DFT results

dimerized Si0.5Ge0.5(100)-(2×1) with all dimer atoms singly capped by hydrogen, etch step (*Ge)Si(OH)3 + H2O(g) → *GeH + Si(OH)4(g) (H2O breaking the last Si-Ge back bond; once the site has reacted with 2 H2O), at the Si that starts bonded to O at 1.63, O at 1.64, O at 1.64 and Ge at 2.39 Å, whose 2.39 Å bond breaks, 1.22 nm² cell by r2SCAN+rVV10 (remark: not checked against measurements; may include the relief of strain in an etched pit; one random arrangement of the alloy) => E_rxn (non-interacting products minus non-interacting reactants) -0.90 eV, reaction energy before product desorption (relative to isolated reactants) -1.30 eV, desorption energy E_des of the volatile product 0.41 eV